Simulation summary

HfO2 (Pca21), La on Hf's site, charge 0, spin 1/2, about C1 symmetry, nucleus: O with 3 Hf at 2.04 to 2.14 Å, 4.55 Å from the atom with the most spin by PBEsol on HSE06 geometries (remark: a lower, rearranged state exists; the electron may be partly the host's own) → a_iso(¹⁷O) -1.95 MHz, A_dip(¹⁷O) (A∥ = A_iso + 2A_dip) -5.66 MHz, e²qQ/h for ¹⁷O 1.16 MHz, spin-up minus spin-down electron count in the atom's Voronoi cell 0.035 electrons
sapphire (aluminum(III) oxide), La substitutional on Al next to a Zn substitutional on Al, charge 0, spin 1/2, about C1 symmetry, nucleus: O with 4 Al at 1.85 to 1.98 Å, 2.54 Å from the atom with the most spin by DD-PBE0 on HSE06 geometries → a_iso(¹⁷O) -5.25 MHz, A_dip(¹⁷O) (A∥ = A_iso + 2A_dip) -5.33 MHz, e²qQ/h for ¹⁷O 2.27 MHz, spin-up minus spin-down electron count in the atom's Voronoi cell 0.027 electrons
monoclinic ZrO2 (P21/c), Ti on Zr's site next to a vacancy of O, charge -1, spin 1/2, on the O site with 3 Zr at a mean 2.09 Å, about C1 symmetry, nucleus: O with 2 Zr at 2.03 to 2.12 Å and 1 Ti at 2.04 Å, 2.04 Å from the atom with the most spin by HSE06 → a_iso(¹⁷O) 6.32 MHz, A_dip(¹⁷O) (A∥ = A_iso + 2A_dip) -1.28 MHz, spin-up minus spin-down electron count in the atom's Voronoi cell 0.012 electrons, spin-up minus spin-down s occupation in the atom's PAW sphere -0.001 electrons, net p-electron spin within the atom's projector augmented-wave sphere -0.006 electrons